Computed values

Crystal, Symmetry, System, measured, Functional, Remark, Result
HfZrS2TeSe, "Pm, No. 6", 2 + 2 superlattice, -, PBE+D3(BJ), -, formation enthalpy -1.38 eV/atom
BiSbSTe2, -, free-standing 2D crystal, -, PBE+D3, doubtful, E_vac − E_VBM 5.11 eV
BaAgAs, "P6_3/mmc, No. 194", -, -, PBE+rVV10L, -, calculated band gap Eg 0.00 eV
MoWO6, P4mm, 1 + 1 superlattice, -, PET-MAD-S 1.6 (machine-learned potential), -, ω_max(Γ) of the simulation cell 988.8 cm⁻¹
SnSiO4, F-43m, -, -, SevenNet-l3i5 (machine-learned potential), -, average volume per atom 22.8 Å³ per atom
TaNbCN, "P3m1, No. 156", -, -, GGA-PBEsol, -, average volume per atom 10.9 Å³ per atom
AgCuNiIn, P4/mmm, 1 + 1 superlattice, -, r²SCAN, -, formation enthalpy 0.05 eV/atom
epsilon-TiH2, I4/mmm, -, formation enthalpy -144.3 kJ/mol (298.15 K), GGA-PBEsol, -, formation enthalpy -0.60 eV/atom
cristobalite-type BPO4, I-4, -, -, GGA-PBEsol, -, formation enthalpy -2.42 eV/atom
vanadium dioxide(R), -, -, -, GGA-PBEsol, -, total magnetic moment per atom 0.33 μ_B/atom
GaS, -, sheet, -, PBE+D4, doubtful: it includes the strain energy of another functional's geometry, formation enthalpy -0.66 eV/atom
CsCl-type TaMo, -, 1 + 1 superlattice, -, SCAN, -, N(E) within ~0.4 eV of EF 0.630 states/eV per atom; polarization-averaged intraband plasma energy 8.279 eV; direction-averaged ρλ 6.728 10⁻¹⁶ Ω m²
B2 LiMg, "Pm-3m, No. 221", -, -, vdW-DF, -, average volume per atom 20.6 Å³ per atom
Cu2MnIn, "Fm-3m, No. 225", -, "density 8.24 g/cm³ (Heusler), a = 6.18 Å (L2_1)", GGA-PBEsol, -, ρ 8.718 g/cc; average nearest-neighbor distance 2.638 Å; lattice constant a 6.093 Å; mean separation ⟨d⟩ between copper and its 8 closest neighbors 2.638 Å
FeSeS, "P2_12_12, No. 18", 2 + 2 superlattice, -, GGA-PBEsol, -, VRH shear modulus G 115.1 GPa; VRH Young's modulus 275.1 GPa; Hill-averaged Poisson ratio 0.195; longitudinal wave velocity of the polycrystalline aggregate 6.911 km s⁻¹; transverse wave speed cT in a polycrystalline solid 4.252 km s⁻¹; elastic Debye temperature θD 572.7 K
indium monosulfide (InS), -, "free-standing 2D crystal, two layers, turned 180°, S over S", -, optB88-vdW, -, electron affinity χ 5.07 eV